Calculated properties

r²SCAN+rVV10 predicts that orthorhombic InCu2SbS4 [Cmc2_1] has a magnetic moment of 0.00 μB per atom. DFT (r2SCAN) predicts that trigonal Hf4B2N3 [P-3m1] has a magnetic moment of 0.00 μB per atom. DFT (r2SCAN) gives tetragonal GaCs2P [I-4] a magnetic moment of 0.12 μB per atom. r²SCAN+rVV10 predicts that trigonal CuCaOI2 [P-3m1] has a magnetic moment of 0.00 μB per atom.